According to r2SCAN+rVV10 with HSE06 band edges, a F-43m DyNiSb(100)/Pm-3m SrZrO3(100) junction (remark: 4f levels left out) has a VBM of DyNiSb relative to SrZrO3 of 3.60 eV and a CBM of DyNiSb relative to SrZrO3 of -0.816 eV.
At the r2SCAN+rVV10 level, a film of Fm-3m LiF(100) on Immm K2PtS2(011) shows a separation work of 0.341 J/m2, a minimum interfacial distance of 2.67 Å and an interface dipole barrier of 0.219 eV.